With DFT (LDA), we obtain for Zn_{Al} in tetragonal TiMo₅Al₂ (#115) (25% Zn-doped) a density of states within about 0.4 eV of the Fermi level of 0.803 states/eV per atom.

Calculations on neutral Cᵢ in tetragonal MgAg₂Sn (#123) (32-atom cell, μi = μi(pure element)) with r2SCAN+SOC (remark: doubtful: it includes the strain energy of another functional's geometry) yield a defect formation energy of 3.4 eV.

Calculations on a neutral Ir vacancy (next to 12 Ir) in Ir3Pt (P4/mmm) (48-atom cell) with rev-vdW-DF2 yield a density of states within about 0.4 eV of the Fermi level of 1.095 states/eV per atom.

With MS-B86bl, we obtain for Li_{Ru} in L12 NbRu₃ (site fraction 1/24) a density of states within about 0.4 eV of the Fermi level of 1.029 states/eV per atom.